DFT results

formula & symmetry & system & functional & remark & result \\
\hline
MnS & Cmc21 & N substituting for S, 1 in 16 & DFT-PBEsol & - & net spin magnetisation per cell 1 μ_B; largest single-site spin moment (m$_{max}$) 3.354 μ_B \\
PtCu2 & P-3m1 & (10-10) surface, 9.2 Å film & PET-MAD-S 1.6 (machine-learned potential) & - & surface energy 1.88 J/m² \\
Sn1 Te4 Zr1 & Cmc2$_1$ & - & r²SCAN+D3(BJ) & - & lattice constant a 4.078 Å; b-axis lattice constant 16.41 Å; cell parameter along the c axis 11.45 Å; density 6.247 g/cm³; mean nearest-neighbor separation 2.831 Å; average layer spacing d$_{avg}$ 8.203 Å \\
La2Cs2SeSTe2 & Pm & - & DFT-PBEsol & - & cell volume per atom 37.2 A^3/atom \\
Pt4NiCu5 & - & (100) film, about 13 Å thick (on the ordered crystal's own axes), with Co for the outermost Cu & DFT-PBEsol & - & computed bandgap energy 0.00 eV \\
Al1 C1 Cr1 Ta1 & P6$_3$mc & - & PET-OMat-S (machine-learned potential) & - & lowest optical phonon frequency at Γ (imaginary shown as negative) 67.14 cm-1 \\
Ag4 Ga4 I1 Mg4 Se11 & Cm & - & DFT (LDA) & - & computed HOMO-LUMO energy gap ΔE$_{HL}$ 0.000 eV \\
(100) Cu1 Ni1 Sc1 surface & Cmcm & d$_{slab}$ = 3.9 Å & DFT (r2SCAN) & - & mean nearest-neighbor separation 2.430 Å; film thickness t from the outermost nuclear positions 1.941 Å; minimum nearest-neighbour distance 2.401 Å \\
(001) Ag2 Al1 Se4 Sr1 surface & I222 & d$_{slab}$ = 3.9 Å & SG4 & - & WF 5.32 eV \\
WAl5 & P6322 & Pd substituting for Al (site 3 of 3), 1 in 30 & hybrid DFT (HSE06) & doubtful: it includes the strain energy of another functional's geometry & substitutional energy -0.98 eV \\
Hf1 S6 Sn1 V1 & Cm & free-standing 2D crystal, 2L & r²SCAN+D3(BJ) & - & largest single-site spin moment (m$_{max}$) 1.114 μ_B \\
Pt3Al & I4/mcm & Ge substituting for Pt (site 1 of 2), 16.7% Ge & hybrid DFT (HSE06) & - & D(E) averaged from about 0.4 eV below to about 0.4 eV above E$_F$ 0.326 states/eV per atom \\
Ge2 Na1 O6 Sc1 & C2/c & - & r²SCAN+D3(BJ)-ATM & - & computed bandgap energy 4.53 eV \\
As1 Ga3 In3 P5 & Pm & point defect Si$_\text{Ga}$ (site 1 of 3), substituted fraction x = 1/6 & MACE-MPA-0+D3(BJ) (machine-learned potential) & - & substitutional energy 1.00 eV \\
(010) Mg1 Se4 Te1 Zn4 surface & Cm & d$_{slab}$ = 4.1 Å & hybrid DFT (HSE06) & - & computed bandgap energy 3.48 eV \\
NiCl2 & P63mc & sheet, 2 layers & r²SCAN+rVV10 & - & cleavage energy E$_{cl}$ 0.25 J/m² \\
ZrPt2Se6 & P-3m1 & Hf substituting for Zr, 1 in 4 & rev-vdW-DF2 & - & D(E) averaged from about 0.4 eV below to about 0.4 eV above E$_F$ 0.201 states/eV per atom \\
LiNbO3-type ZnGeO3 & R3c & In substituting for Zn, 1 in 8 & PET-OMAD-S (machine-learned potential) & - & substitutional energy 0.63 eV \\
Ag1 Cu1 K4 Sb2 & C2/m & - & DFT (r2SCAN) & - & transverse elastic wave velocity in the polycrystal 1.615 km s⁻¹; Debye temperature derived from elastic moduli 166.7 K \\
In1 Sb2 Se3 & P$\bar{3}$m1 & point defect As$_\text{Sb}$ (3-fold site), substituted fraction x = 1/12 & HSE06+D3(BJ) & - & substitutional energy -0.08 eV \\
Ti5Si3 & I4/mcm & - & DFT (LDA) & - & D(E) averaged from about 0.4 eV below to about 0.4 eV above E$_F$ 1.076 states/eV per atom \\
Cd1 Hg3 Se4 & I$\bar{4}$2m & point defect As$_\text{Se}$, substituted fraction x = 1/16 & DFT (LDA) & doubtful & net spin magnetisation per cell 0.477 μ_B; largest single-site spin moment (m$_{max}$) 0.146 μ_B \\
Ca1 Ni4 Sn6 & I$\bar{4}$2m & - & MACE-MPA-0 (machine-learned potential) & - & formation energy -0.29 eV atom⁻¹ \\
Ge1 Ru1 Ti1 & Pnma & neutral point defect Ru$_\text{Ti}$, 24-atom supercell, referenced to the pure elements & SOGGA & doubtful: it includes the strain energy of another functional's geometry & defect formation enthalpy ΔH$_f$ 1.44 eV \\